Simulation summary

At the rev-vdW-DF2 level, the reaction BHN(C(CH3)(NCH3))(CH3)* → Me-amd* + BH* on Ir(111) (Me-amd: N,N'-dimethylacetamidinate) (remark: not checked against measurements) shows a ΔE_r (each adsorbed species calculated separately) of 0.00 eV.
According to HSE06-D3(BJ)//r2SCAN+rVV10, the etch step (*N)SiF3 + H2O(g) → *NH + SiF3(OH)(g) (H2O breaking the last Si-N back bond; once the site has reacted with 2 HF) on amorphous Si3N4 with 4.3 F and 4.3 NH per nm² (at the Si that starts bonded to F at 1.57, F at 1.57, F at 1.58 and N at 1.68 Å, whose 1.68 Å bond breaks, 1.16 nm² cell) (remark: one patch of a glass that a learned potential made; one site of one small amorphous model; the reference surface relaxed to a lower form; the surface is metastable, as it has a lower form) has a calculated thin-slab energy gap before the reaction step, taking surface states into account of 5.09 eV, a highest occupied orbital energy of the initial slab on the absolute vacuum scale of -7.08 eV and a slab conduction band minimum (CBM) including surface states, relative to vacuum, before reaction of -1.99 eV.
According to one-shot HSE06 on r2SCAN+rVV10 orbitals and geometries, an unsupported 8-cation-layer HfO2 (110) slab cleaved from the tetragonal P42/nmc phase (indices defined for lattice constants 3.6, 3.6, 5.2 Å, nothing adsorbed) (remark: not checked against measurements) has an E(parent bulk) − E(monoclinic P21/c bulk) of 155.5 meV per cation.
According to PBEsol on HSE06 geometries, Al on Zr's site in monoclinic ZrO2 [P21/c] (charge 0, spin 1/2, about C1 symmetry, nucleus: O with 1 Al at 1.86 Å and 2 Zr at 2.04 to 2.16 Å, 2.68 Å from the atom with the most spin) (remark: a lower, rearranged state exists) has an a_iso(¹⁷O) of -5.91 MHz, an A_dip(¹⁷O) (A∥ = A_iso + 2A_dip) of -11.9 MHz, a nuclear quadrupole coupling constant of ¹⁷O of -0.85 MHz and a site spin magnetisation (Voronoi-cell integration) of 0.076 electrons.
At the PBE0-D3(BJ)//ωB97X-D3(BJ) level, the gas-phase dissociative electron attachment e⁻ + SnMe3Ph → SnMe2Ph + CH3⁻ (remark: not checked against measurements) shows a thermodynamic threshold energy at 0 K of 2.93 eV.
At the LAK on r2SCAN geometries level, an O atom (bonded to 1 In, 1 Ga and 1 Zn; 2.45 Å from the defect) at an O vacancy holding two H (charge 0; as two H on metals; the missing O was bonded to 2 In and 2 Zn; nearest metals Zn at 1.8 Å, Zn at 2.0 Å, In at 2.2 Å, Ga at 3.4 Å and Ga at 3.5 Å) in amorphous InGaZnO4 (cooled at 270 K/ps) (remark: such values missed their lab check; a learned potential made the glass; includes a lasting rearrangement of the glass; the sign means little, as η is near 1) shows a NQCC C_Q for ¹⁷O of 3.73 MHz.
According to r2SCAN meta-GGA, Ca in an interstitial position (Ca_i) in alpha-quartz SiO2 [P3_221] (in the lowest-energy configuration along its migration path) (remark: not checked against measurements) has a lowest diagonal component of the elastic dipole tensor in its principal axes, for charge state +2 and a Fermi level at the valence band edge (positive if it swells the crystal) of 0.6 eV, an elastic dipole tensor, middle principal component, q = +2, E_F at VBM, positive if the defect expands the lattice of 1.2 eV and a P_max(q = +2, E_F = E_VBM), largest eigenvalue of the elastic dipole tensor (positive = expansion) of 7.9 eV.
At the r2SCAN-D4/SMD//B3LYP-D4 level, the aqueous oxidation of the Si-H bond of Si(SiH3)3-H (a cluster model of silicon) by peracetic acid with HF (3 additional explicit water molecules, 1 M preassociated etchant, single-step oxidation) (remark: this method missed its lab check) shows a ΔG_RC relative to isolated reactants (T = 25 °C) of 23.2 kJ/mol, a free energy barrier from the separated reactants at 25 °C for forming Si–O and H–O bonds and breaking Si–H and O–O bonds with transfer of 4 H of 74.8 kJ/mol and a free energy of the product complex with respect to the isolated reactants at 25 °C of -371.5 kJ/mol.
According to r2SCAN meta-GGA, an O atom (neighbours Ga at 1.81 Å (which has 4 O), Ga at 1.82 Å (3 O), In at 2.20 Å (6 O); 2.49 Å from the defect) at an O vacancy (charge +1; the missing O was bonded to 1 In and 2 Ga; nearest metals Ga at 1.8 Å, Ga at 1.9 Å, In at 2.7 Å, Zn at 3.4 Å and In at 3.5 Å) in amorphous In-Ga-Zn oxide (In:Ga:Zn = 1:3:2) (remark: not checked against measurements; a learned potential made the glass; this form is never the stable one in HSE06) has an isotropic component of the ¹⁷O hyperfine tensor of -40.4 MHz, a ¹⁷O hyperfine principal value (smallest in magnitude) of -29.4 MHz, an oxygen-17 principal hyperfine parameter A of intermediate magnitude of -29.6 MHz and a principal value of A(¹⁷O) with the largest magnitude of -62.2 MHz.
According to ωB97M-V//ωB97X-D3(BJ), dissociative electron attachment to gas-phase SiOF2 yielding SiF2⁻ + O (remark: not checked against measurements) has a thermodynamic threshold energy at 0 K of 4.89 eV.
At the ωB97X-D3(BJ) level, gaseous TaHCl3 (name: trichlorohydridotantalum) shows a maximum Cl–Ta–H valence angle of 113 °.
At the detailed balance with unit sticking on RPBE//rev-vdW-DF2 level, cyclic C(CH2CH3)CH2CH2CHCHCH adsorbed on the Mo(110) surface (remark: the same calculation in rev-vdW-DF2 missed its lab check on binding energies) shows a log10 k_des (s⁻¹) at 200 °C of 11.3, a log10 k_des (s⁻¹) at 300 °C of 12.6 and a log10 k_des (s⁻¹) at 400 °C of 13.5.
According to a collision-limit estimate on ωB97M(2)//PBE0-D3(BJ), the gas-phase reaction Y(acac)3 → Y(acac)2 + acac (acac: acetylacetonato) (remark: not checked against measurements; the functionals disagree widely) has an upper-limit estimate of log10(k_∞ / s⁻¹) at T = 200 °C of -39.2, an upper-limit estimate of log10(k_∞ / s⁻¹) at T = 300 °C of -28.7 and an upper-limit estimate of log10(k_∞ / s⁻¹) at T = 400 °C of -21.3.
According to r2SCAN+rVV10, adsorbed H2O2 on an isolated S-deficient MoS2 monolayer, one out of every 16 upper-face S atoms being absent (molecular adsorption, coverage 0.72 nm⁻²) (remark: at best metastable, as a reacted form is lower in r2SCAN+rVV10) has a surface deformation energy of 0.00 eV, an adsorbate distortion energy of 0.00 eV, an interaction energy of adsorbate and substrate frozen in their adsorbed geometries of -0.30 eV, a non-local van der Waals contribution to the adsorption energy of -0.15 eV, an adsorption ΔZPE of 0.02 eV and a highest harmonic wavenumber of the adsorbate of 3694 cm-1.
At the HSE06 + transition-state theory with a kT/h prefactor level, a Si dangling bond (backed by three Si, a centre of the Pb family) near the interface of Si4O5N2/Si(001) (0.9 Å into the Si from interface 1, total charge 0, reaction: Si• + HF → Si-F + H) (remark: one path at one site in one model; a route with other bond changes is lower; the released atom ends up bonded, not free; an end point may not be fully relaxed; more than one step, with one saddle converged; not checked against measurements) shows a log10 k_r (s⁻¹, ZPE-corrected, T = 125 °C) of -2.4 and a log10 k_r (s⁻¹, ZPE-corrected, T = 400 °C) of 4.1.
According to r2SCAN+rVV10//rev-vdW-DF2, the reaction Mo(HF)NF3* → MoNF3* + HF* on Mo/N-terminated β-Mo2N(001) (remark: this method puts whole depositions too far uphill) has a ΔE_r (each adsorbed species calculated separately) of -0.05 eV.